{"compound": "Pt2 Rh1 Zn1", "space_group": "Pmm2, orthorhombic", "method": "HSE12", "calculated bandgap [eV]": 0.00}
{"compound": "N3 Sc1 W1", "space_group": "Pm, monoclinic", "method": "LAK", "calculated bandgap [eV]": 0.97}